La2YBiO4Te2 in Amm2 by DFT-PBEsol (remark: doubtful) -> electron band mass 1.22 m_0
I3 Np1 in P6_3/m by HISS -> electron band mass 0.64 m_0
Al5 As5 Ga1 Sb1 in Pmm2, +1.5% [100]/[010] shear strain by DFT-PBEsol -> electron band mass 0.19 m_0
LiGa2PSe2 in I-4m2 by DFT (LDA) -> electron band mass 0.14 m_0